When the reaction MoHCp(CO)3* → MoH(cyclo[CCHCHCHCH])(CO)3* + H* on Mo(110) precovered with 11.4 O per nm² (cell cross-section 1.75 nm^2) is calculated with harmonic transition-state theory on r2SCAN+rVV10//rev-vdW-DF2 (remark: the same calculation in rev-vdW-DF2 missed its lab check on clean surfaces' barriers; the layer has a lower arrangement that the search missed; the barrier may be far too high, as the path may not begin at the reactant's lowest pose; may be too fast, as any rise to the separated fragments isn't counted), the log10 of the reactive sticking coefficient at 300 °C, neglecting site blocking by the layer is 0.0.